DFT results

compound, space group, case, method, remark, result
the reaction CH2CHCHCH2* + O* → CH2CHCCH2* + OH* on Ru(10-15), -, -, r²SCAN+rVV10//rev-vdW-DF2, not checked against measurements, energy of reaction with all species adsorbed separately 0.65 eV
the gas-phase reaction BMe(OH)2 → BMe(OH) + OH, -, -, PBE0-D3(BJ), -, "r(B-O), leaving ligand, reactant geometry 1.373 Å; total Wiberg-Mayer bond order to the leaving ligand 1.12; inverse compliance constant of the breaking bond 590 N/m; sum of Bader atomic charges over the leaving ligand in the reactant -0.81 e; De (frozen fragment geometries) 619 kJ/mol"
intermediate in the aqueous cleavage of the B-O bond of [BF2(OH)-OH]⁻ by HF, -, "3 further explicit waters, etchant at 1 mol/L, dissociative path; at this point: with the bond broken and nothing in its place", ωB97M-V/SMD//B3LYP-D4, -, Wiberg bond order (WBO) of the boron–oxygen bond to the leaving group 0.11; IAO partial charge of the central B 1.10 e; charge of the departing O atom in the intrinsic atomic orbital basis -0.75 e
amorphous HfO2 surface with an OH density of 6.7 nm⁻², -, "inhibitor layer of butylphosphonic acid (bound by BuPO3H2 + OH* → PC4H10O3* + H2O), 1.19 nm² surface unit cell", optB88-vdW//r²SCAN+rVV10, r2SCAN+rVV10 missed its lab check on layers' densities and losses; one patch of a glass that a learned potential made; sensitive to the site; some protons have moved, number of molecules per unit area at saturation (until sites run out or further molecules gain over 1.2 eV less than the first) 4.2 molecules per nm²
"initially bare bixbyite Y2O3(111), after replacing 3.1 O per nm² by 2 Cl each", -, 1.94 nm² cell, r²SCAN+rVV10, "a rebuilt layer, which a real surface needn't reach", "mean net atomic charge (Bader) before modification, surface Y that gains 2 added Cl neighbors 2.19 e; average Bader charge on surface Y atoms with 2 added Cl, after surface modification 2.19 e; initial mean bond distance to back-bonded O neighbors, intact bonds, for surface Y that takes up 2 added Cl 2.265 Å; mean d(Y–O) of intact back bonds, post-modification, surface Y with 2 added Cl 2.256 Å"
Rh2Si, Pnma, "hop of a host Rh atom into an adjacent Rh vacancy, Rh(4c) → Rh(4c), d = 2.8 Å, jump vector (-0.18, -0.5, -0.23) in units of a, b, c, nearest neighbor Si at 2.47 Å from the initial site and 2.39 Å from the final site", LAK + a wind-force scattering model, the same calculation in r2SCAN missed its lab check; its sign is often wrong in transition metals, "wind effective valence times resistivity, K, with the current parallel to the atomic jump (negative sign for a wind force along the electron flow) -64 μΩ·cm"
corundum (Al2O3), -, "oxygen self-interstitial, charge -1, spin 1/2, about C2 symmetry, nucleus: Al with 6 O at 1.86 to 1.99 Å, 2.78 Å from the atom with the most spin, mean of 2 alike", DD-PBE0 on HSE06 geometries, this charge is never the stable one, N↑ − N↓ in the atom's Voronoi cell -0.001 electrons
the gas-phase reaction SiH2(NCMe) → SiH2 + MeCN, -, NCMe: acetonitrile, CCSD(T)//PBE0-D3(BJ), not checked against measurements, bond dissociation enthalpy (BDE) at 298 K 78.8 kJ/mol
NiSi, Pnma, "free-standing 1.79 nm thick (100) film, 28 atomic layers, both faces Si-terminated and cut 0.87 Å above the next Ni layer", RPBE on rescaled r²SCAN geometries, -, DOS at EF 0.492 states/(eV atom)
"fluorinated bixbyite In2O3(111), with 3.4 F per nm²", -, "reaction In(acac)* + F* + Sn(acac)2(g) → In(acac)2* + SnF(acac)(g) at a top In atom (originally bonded to 3 O and 3 F), 1.78 nm² cell", rev-vdW-DF2//r²SCAN+rVV10, not checked against measurements; a state may be metastable, reaction energy of ligand uptake 0.16 eV
diamond (C), -, "interstitial argon atom, in the most stable geometry along its diffusion pathway", GGA-PBEsol, the same calculation in r2SCAN missed its lab check, lowest principal elastic dipole moment at charge 0 (positive sign: defect expands the lattice) 18.9 eV; intermediate eigenvalue of the elastic dipole tensor in charge state 0 (positive for lattice expansion) 64.5 eV; largest eigenvalue of the defect force-dipole tensor at charge 0 (positive when the defect expands the lattice) 66.7 eV
"silanol-terminated SiO2 (α-cristobalite, (101) face) with 4.9 single ≡Si–OH sites per nm²", -, "N atom (in C12H31AlN3; bonded to H, 2 C and Al; donating an H bond to O) of reacted Al(NEt2)3 (turned into C12H31AlN3 (with H from the slab, on O)), adsorption density 0.61 nm⁻²", r²SCAN ΔSCF on r²SCAN+rVV10 geometries, "its lab check passed, but had no case like this; other products may be lower", N 1s XPS binding energy referred to the vacuum level of the surface before adsorption and calibrated to a single measured peak 405.96 eV
"Ti:ZrO2 in the antipolar Pbca phase, 18.8 cation% Ti", -, "fully relaxed, single Zr26Ti6O64 SQS", GGA-PBEsol, not checked against measurements, ΔE vs. Pca2_1 -1.8 meV per formula unit
bare molybdenum(110), -, "reaction C3H9Si* + H2 → C3H10Si + H* at a full inhibitor layer of chlorotrimethylsilane (bound by SiMe3Cl → SiC3H9* + Cl*; 2.0 per nm²), 1.54 nm² surface unit cell", r²SCAN+rVV10, this method missed its lab check on layers' densities and losses; a barrierless path may exist; the products lie above the transition state; the saddle covers only an earlier part of the step, reaction barrier from the adsorbed state 0.17 eV; saddle-point energy relative to the isolated reactants 0.08 eV
Σ9 (114)[1-10] symmetric tilt grain boundary in CsCl-type NiAl, -, -, PBEsol + Landauer transport, the same calculation in r2SCAN missed its lab check on pure metals' clean boundaries, Sharvin-corrected specific resistance 0.503 fΩ m²; mean electron reflectivity 33.6 %; Landauer conductance divided by cross-sectional area 0.6684 ×10¹⁵ S/m²
the gas-phase reaction RuF3 → RuF2 + F, -, -, r²SCAN-D4//PBE0-D3(BJ), not checked against measurements; spin-orbit coupling is treated only roughly, "heat of reaction, ΔH, at 298 K 343.7 kJ/mol"